Simulation summary

| formula | symmetry | functional | result |
|---|---|---|---|
| Au5Mn3 | P4/mmm | r2SCAN | resistivity times mean free path along worst axis 25.8 ×10⁻¹⁶ Ω m² |
| La4AuSeS2 | P2/m | r2SCAN+rVV10 | resistivity times mean free path along worst axis 28.9 ×10⁻¹⁶ Ω m² |
| RhSc3C4 | Immm | r2SCAN | resistivity times mean free path along worst axis 93.7 ×10⁻¹⁶ Ω m² |
| Ni10TaCa | Pmmm | r2SCAN | resistivity times mean free path along worst axis 18.4 ×10⁻¹⁶ Ω m²; spin polarisation of current 5 % |
| VTiSb | Pmmn | r2SCAN | resistivity times mean free path along worst axis 69.8 ×10⁻¹⁶ Ω m² |
| Y3As2 | Pnma | r2SCAN+rVV10 | resistivity times mean free path along worst axis 92.6 ×10⁻¹⁶ Ω m² |
| IrCrZnO6 | P4_2nm | r2SCAN | resistivity times mean free path along worst axis 860 ×10⁻¹⁶ Ω m² |
| La5Ge2C2 | Pbam | r2SCAN | resistivity times mean free path along worst axis 170 ×10⁻¹⁶ Ω m² |
| Pt4Sc3Si4 | Immm | r2SCAN | resistivity times mean free path along worst axis 38.7 ×10⁻¹⁶ Ω m² |
| Nb9Ta2 | C2/m | r2SCAN | resistivity times mean free path along worst axis 5.68 ×10⁻¹⁶ Ω m² |
| ScNi3 | P63/mmc | r2SCAN | resistivity times mean free path along worst axis 24.0 ×10⁻¹⁶ Ω m²; spin polarisation of current 1 % |
| Al2AgSr | R3m | r2SCAN | resistivity times mean free path along worst axis 19.8 ×10⁻¹⁶ Ω m² |
| In2ZnSc | Cmcm | r2SCAN | resistivity times mean free path along worst axis 19.9 ×10⁻¹⁶ Ω m² |
| AlZn3Mg4Sr2 | P-4m2 | r2SCAN | resistivity times mean free path along worst axis 19.6 ×10⁻¹⁶ Ω m² |
| Zn2Mg6Sr | P4/mmm | r2SCAN | resistivity times mean free path along worst axis 12.9 ×10⁻¹⁶ Ω m² |
| Bi5Pt2 | C2/c | r2SCAN+rVV10 | resistivity times mean free path along worst axis 24.5 ×10⁻¹⁶ Ω m² |
| Ti5AuN4 | R-3m | r2SCAN | resistivity times mean free path along worst axis 23.6 ×10⁻¹⁶ Ω m² |
| Zn2V8C3N3 | P-3m1 | r2SCAN | resistivity times mean free path along worst axis 162 ×10⁻¹⁶ Ω m² |
| Al4Ru5Si | P4/mmm | r2SCAN | resistivity times mean free path along worst axis 9.20 ×10⁻¹⁶ Ω m² |
| Co5Fe4 | I4/mmm | r2SCAN | resistivity times mean free path along worst axis 10.2 ×10⁻¹⁶ Ω m²; spin polarisation of current 74 % |
| Al8Mn4Er | I4/mmm | r2SCAN | resistivity times mean free path along worst axis 36.7 ×10⁻¹⁶ Ω m² |
| PdZnInGa | Cm | r2SCAN | resistivity times mean free path along worst axis 13.3 ×10⁻¹⁶ Ω m² |
| AgPtLa2 | P2_1/m | r2SCAN | resistivity times mean free path along worst axis 18.8 ×10⁻¹⁶ Ω m² |
| Pt2AuTe3 | P-3m1 | r2SCAN | resistivity times mean free path along worst axis 35.4 ×10⁻¹⁶ Ω m² |